Computed values

At the DFT (PBEsol) level, carborundum [Cm] shows a formation energy of -0.01 eV per atom. Experiment gives SiC (cubic, beta, F-43m) a formation enthalpy of -65.3 kJ/mol (298.15 K).